DFT results

r2SCAN predicts that YTaPb (space group P4/nmm) has a mean atomic volume of 24.4 Å^3/atom. HSE06 gives BaLi4Sb2 (space group R-3m) a mean atomic volume of 24.5 Å^3/atom. PBEsol predicts that SrRuFeO6 (space group P-31c) (remark: doubtful) has a mean atomic volume of 12.8 Å^3/atom. PBEsol predicts that Ti5Co4Al (space group P4/mmm) has a mean atomic volume of 13.4 Å^3/atom. PET-MAD-S 1.6+D3(BJ) (machine-learned potential) gives ZrPt2Se6 (space group C2/m) (+2.4% biaxial strain in the (001) plane) a mean atomic volume of 22.9 Å^3/atom. PBEsol predicts that ordered Cd0.75Hg0.25Se (space group Amm2) has a mean atomic volume of 28.4 Å^3/atom. r2SCAN gives ScMn2In4 (space group I4/mmm) a mean atomic volume of 20.7 Å^3/atom. rev-vdW-DF2 predicts that CrSiS3 (space group R-3) (remark: not the ground state) has a mean atomic volume of 18.6 Å^3/atom. PBEsol gives K2BaIrO5 (space group Immm) (+0.5% biaxial strain in the (001) plane) a mean atomic volume of 15.7 Å^3/atom. r2SCAN gives Mn2GaS4 (space group Fd-3m) (remark: not the ground state) a mean atomic volume of 19.0 Å^3/atom. PBEsol gives Ba3Al2In4 (space group C2/m) (at 1.5 GPa) a mean atomic volume of 29.8 Å^3/atom. MACE-MPA-0 (machine-learned potential) gives Ga2B6N5P3 (space group P3m1) a mean atomic volume of 9.5 Å^3/atom.